[DD-PBE0 on HSE06 geometries] 4H-SiC in P63mc, Nb substituting for Si, 4H polytype, charge -1, spin 1, on the quasi-cubic site of Si, about C3v symmetry, nucleus: Si with 4 C at 1.83 to 1.90 Å, 3.13 Å from the atom with the most spin, mean of 6 alike (remark: the isotropic part lacks core polarization): isotropic ²⁹Si hyperfine coupling a = -22.6 MHz, axial ²⁹Si hyperfine coupling b (A∥ = a + 2b) = -1.10 MHz